First-principles data

Crystal & Space group & Theory & Average distance from In to its 3 nearest neighbors [Å] & Average distance from Al to its 3 nearest neighbors [Å] \\
\hline
Al5InN5As & Cm & r2SCAN & 2.148 & 1.934 \\